First-principles data

| Formula | Space group | System | Method | Remark | Result |
|---|---|---|---|---|---|
| 4H-CSi | - | C-site La, lattice site of multiplicity 2 and Wyckoff letter b, bonded to 4 Si, bond lengths averaging 1.88 Å | r2SCAN | this charge state isn't settled | Q_Bader(La), q = +5 1.56 e; Q_Bader(La), q = +3 1.21 e; Q_Bader(La), q = +2 1.34 e; Q_Bader(La), q = +1 1.32 e |
| zinc-blende AlSb | - | Al-site La | r2SCAN+rVV10 | - | Q_Bader(La), q = +1 1.55 e; Q_Bader(La), q = 0 1.49 e |
| CaF2 (calcium fluoride) | Fm-3m | Ca-site La | r2SCAN | - | Q_Bader(La), q = +1 2.36 e |
| cubic TeZn | - | Zn-site La | r2SCAN+rVV10 | this charge state isn't settled | Q_Bader(La), q = -1 1.53 e |